First-principles data

1. GaAl2Tl3Se4Te2 (Cm): PBEsol0 (remark: doubtful: it includes the strain energy of another functional's geometry) E_mix (ref. Tl3Ga3Se4Te2 and Tl3Al3Se4Te2, both Cm) -16.03 meV/atom